Computed values

compound & space group & case & method & Weiss constant θ from force-theorem J$_{ij}$ [K] & spin-wave bandwidth (magnetic force theorem) [meV] & force-theorem spin wave stiffness coefficient [meV Å²] \\
\hline
Ga$_4$Cu$_3$Ni$_8$Mn$_5$ & I4mm & transition: Curie & PBE force theorem & 707 & 133 & 218 \\